Computed values

According to r2SCAN+rVV10, polar o-phase (Pca21) ZrO₂(001) with WSi₂(110) top and bottom contacts shorted together (8 cation planes thick, tetragonal WSi2 strained to fit the film, abrupt single-domain model, polarization counted from cubic fluorite, at the interface that the polarization points away from) (remark: not checked against measurements; the electrode is strained by up to 7.2%) has an areal density of contacts from the film's O to the electrode's Si of 5.0 per nm², a shortest length of contacts from the film's O to the electrode's Si of 1.67 Å, a mean length of contacts from the film's O to the electrode's Si of 1.71 Å, an areal density of contacts from the film's O to the electrode's W of 5.0 per nm², a shortest length of contacts from the film's O to the electrode's W of 2.09 Å and a mean length of contacts from the film's O to the electrode's W of 2.25 Å.

At the r2SCAN+rVV10 level, a short-circuited WSi₂(001)/Hf₀.₅Zr₀.₅O₂(001)/WSi₂(001) capacitor with a ferroelectric Pca2_1 film and Si-terminated electrodes (8 cation planes thick, ordered alloy, tetragonal WSi2 strained to fit the film, abrupt single-domain model, polarization counted from cubic fluorite, at the interface that the polarization points away from) (remark: not checked against measurements) shows an areal density of contacts from the film's O to the electrode's Si of 7.6 per nm², a shortest length of contacts from the film's O to the electrode's Si of 1.66 Å, a mean length of contacts from the film's O to the electrode's Si of 1.68 Å, an areal density of contacts from the film's O to the electrode's W of 1.9 per nm², a shortest length of contacts from the film's O to the electrode's W of 2.32 Å and a mean length of contacts from the film's O to the electrode's W of 2.32 Å.

According to r2SCAN+rVV10, a short-circuited CoSi₂(001)/ZrO₂(001)/CoSi₂(001) capacitor with a ferroelectric Pca2_1 film and Si-terminated electrodes (8 cation planes thick, fluorite-type CoSi2 strained to fit the film, abrupt single-domain model, polarization counted from cubic fluorite, at the interface that the polarization points away from) (remark: not checked against measurements) has an areal density of contacts from the film's O to the electrode's Si of 7.5 per nm², a shortest length of contacts from the film's O to the electrode's Si of 1.67 Å, a mean length of contacts from the film's O to the electrode's Si of 1.67 Å, an areal density of contacts from the film's Zr to the electrode's Si of 18.8 per nm², a shortest length of contacts from the film's Zr to the electrode's Si of 3.21 Å and a mean length of contacts from the film's Zr to the electrode's Si of 3.31 Å.